crystal  system  method  remark  core-level Zr 3d5/2 binding-energy shift (relative to the substrate's own line) [eV]
hydroxylated m-ZrO2(-111) slab with 4.5 bridge-bonded OH per nm² of surface  surface Zr atom (bonded to 6 O, and to S of the adsorbate; 1.7 Å below the adsorbate-free surface's top heavy atom) beside reacted EtSH (split into C2H5S (on Zr) and H (on O)), coverage 0.75 × 10¹⁴ cm⁻²  HSE06 ΔSCF on r2SCAN+rVV10 geometries  its lab check passed, but had no case like this; other products may be lower; less sure for a transition metal in a compound  -0.22